First-principles data

Sr9Al8SnSi18 in P1, middle impurity pair / r2SCAN+SOC / density of states N(E) averaged over approximately EF ± 0.4 eV: 0.186 states/eV per atom
L12 Ni3In, Ge-for-In substitution (Ge_In), 25% Ge-doped / r2SCAN / density of states N(E) averaged over approximately EF ± 0.4 eV: 0.731 states/eV per atom / electron spin polarization in an energy window around EF: -44.58 % / net magnetic moment of the simulation cell (spin only): 3.013 μ_B / largest local spin magnetic moment μ_spin: 0.283 μ_B
InAl5N3P3 in P3m1, Sb substituting for P (next to 3 Al and 1 In), 1 in 12 / PBEsol / density of states N(E) averaged over approximately EF ± 0.4 eV: 0.137 states/eV per atom
CrFe4Ir in F-43m / r2SCAN (remark: doubtful: the cells may be in different spin or electronic states, so their differences needn't come from the stated change) / density of states N(E) averaged over approximately EF ± 0.4 eV: 1.105 states/eV per atom / electron spin polarization in an energy window around EF: 27.58 % / largest local spin magnetic moment μ_spin: 2.642 μ_B
Au2GeSb in R-3m / r2SCAN / density of states N(E) averaged over approximately EF ± 0.4 eV: 0.435 states/eV per atom
Hf6RuGa2 in P-62m, Cd-for-Ga substitution (Cd_Ga), substitution level 1/6 / PBEsol / density of states N(E) averaged over approximately EF ± 0.4 eV: 0.999 states/eV per atom
HfZr4NbN6 in P3m1, Se-for-N substitution (Se_N) (site 6 of 6), substitution level 1/18 / HSE06 / density of states N(E) averaged over approximately EF ± 0.4 eV: 0.272 states/eV per atom
GdRu2Si2 in I4/mmm, Ga-for-Si substitution (Ga_Si), 10% Ga-doped / TASK / density of states N(E) averaged over approximately EF ± 0.4 eV: 0.437 states/eV per atom / electron spin polarization in an energy window around EF: -3.39 % / net magnetic moment of the simulation cell (spin only): 36.94 μ_B / largest local spin magnetic moment μ_spin: 6.847 μ_B